| compound | symmetry | case | theory | remark | result |
|---|---|---|---|---|---|
| a-In-Zn-O (cation ratio In:Zn = 1:5) | - | Zn atom (with a share of the trapped electrons; neighbours O at 2.01, 2.05 and 2.21 Å; nearest metal Zn at 2.68 Å; 2.54 Å from the defect) at interstitial H (charge -1; as a hydroxyl; nearest metals In at 2.3 Å, Zn at 2.4 Å, Zn at 2.5 Å, Zn at 2.5 Å and Zn at 2.6 Å) | HSE06 ΔSCF on r²SCAN geometries | not checked against measurements; a learned potential made the glass; metals trap two of the electrons, and in HSE06 such forms are almost never as stable as charge +1; without the cell's charged background, about 0.2 eV higher per unit of positive charge | core-level Zn 2p binding-energy shift (relative to its element's mean in the defect-free film) 0.50 eV |
| InGaZnO4 | P2/m | Re on Ga's site, Ga and Zn ordered in rows, charge +4, atom: Zn with 4 O at 1.90 to 2.13 Å, 3.4 Å from the defect | r²SCAN ΔSCF | such values missed their lab check, which had only other elements | core-level Zn 2p binding-energy shift (relative to the perfect crystal) 1.60 eV; initial-state part of the Zn 2p shift (relative to the perfect crystal) 1.77 eV; final-state (screening) part of the Zn 2p shift (relative to the perfect crystal) -0.17 eV |
| wurtzite ZnO | - | point defect Sb$_{Zn}$, charge +3, atom: Zn with 3 O at 1.90 Å, 5.4 Å from the defect | HSE06 ΔSCF on r²SCAN geometries | such values missed their lab check, which had only other elements | core-level Zn 2p binding-energy shift (relative to the perfect crystal) 1.72 eV |
| a-In-Zn-O (cation ratio In:Zn = 2:1) | - | Zn atom (neighbours O at 2.04, 2.04, 2.06, 2.25 and 2.30 Å; nearest metal In at 3.01 Å; 2.76 Å from the defect) at interstitial H (charge +1; as a hydroxyl; nearest metals Zn at 2.4 Å, In at 2.7 Å, In at 2.7 Å, Zn at 2.8 Å and In at 2.9 Å) | LAK ΔSCF on r²SCAN geometries | not checked against measurements; a learned potential made the glass; includes a lasting rearrangement of the glass; without the cell's charged background, about 0.2 eV higher per unit of positive charge | core-level Zn 2p binding-energy shift (relative to its element's mean in the defect-free film) 0.40 eV |